r2SCAN meta-GGA gives triclinic Fe8B15C (P1) a max. atomic moment of 0.67 μ_B, a magnetisation μ0M of 0.00 T, a spin polarization ratio at the Fermi energy (absolute value) of 0.00 % and a magnetic energy difference ΔE = E_other − EFM (lowest-energy other order) of -6 meV per magnetic atom.
r2SCAN+rVV10 predicts that monoclinic Ag2Hg2GeO5 (P2_1) has a net magnetization of 0.0 μB per atom.
r2SCAN meta-GGA predicts that orthorhombic KLaSi (Pmmn) has a ρ_calc of 2.70 g cm⁻³, an E_compound − E_competing phases of 24 meV/atom, a cohesive energy of the solid of 3.66 eV/atom and a total DOS at the Fermi energy of 0.63 per eV per atom.
r2SCAN meta-GGA gives trigonal InAl3S6 (P3_1) an incompressibility of 35 GPa.
DD-RSH-CAM with spin-orbit coupling gives triclinic YBeSiBO6 (P-1) a calculated E_gap of 9.3 eV.
r2SCAN meta-GGA gives hexagonal YMn3B2 (P6/mmm) an incompressibility of 125 GPa.
r2SCAN+rVV10 gives the (001) face of triclinic CaHg3As6O18Br2 (P-1) a γ_surf of 0.1 J/m².
HSE06 hybrid DFT predicts that triclinic K8SrCdW4ReO20(AsO4) (P1) has a calculated E_gap of 4.2 eV.
r2SCAN meta-GGA gives orthorhombic SrInRuO5 (Fddd) a ρ_calc of 6.12 g cm⁻³, an E_compound − E_competing phases of 44 meV/atom and a cohesive energy of the solid of 4.98 eV/atom.
r2SCAN meta-GGA gives tetragonal NbIn5Al (P4/mmm) a net magnetization of 0.0 μB per atom.
r2SCAN meta-GGA gives rhombohedral Sc2Mn3Ni (R-3m) a heat of formation of -0.2 eV/atom.
HSE06, with r2SCAN's spin-orbit correction gives rhombohedral In7P5S3 (R3m) (light: lamp, lifetime: 1, gap: HSE06, bands: semilocal) a calculated bandgap of the PV cell absorber of 1.51 eV.
r2SCAN+rVV10 predicts that monoclinic Ag3ScZrTe5 (Pm) has a ρ_calc of 6.86 g cm⁻³, an E_compound − E_competing phases of 32 meV/atom and a cohesive energy of the solid of 3.90 eV/atom.
r2SCAN meta-GGA gives monoclinic AgAlO2 (P2/m) an incompressibility of 77 GPa.
r2SCAN meta-GGA predicts that tetragonal CrAg (P4/nmm) has a heat of formation of 0.2 eV/atom.
r2SCAN meta-GGA predicts that hexagonal Zr5Ge3 (P6_3/mcm) has an incompressibility of 129 GPa.